According to HSE06@PBE, the zinc metastannate(100) surface in C2/m, #12 (19.0 Å thick film) has an EA of 5.36 eV.
According to PBEsol, the 4H-silicon carbide(10-10) surface in P63mc, #186 (5.4 Å slab, dangling bonds saturated with H) has an EA of 1.82 eV.
At the PBEsol level, the GaAlPSb(11-20) surface in P3m1, #156 (4.1 Å thick film) shows an EA of 3.93 eV.
According to r²SCAN, the In2Ga2P3Bi(010) surface in Cm, #8 (10.2 Å thick film) has an EA of 3.95 eV.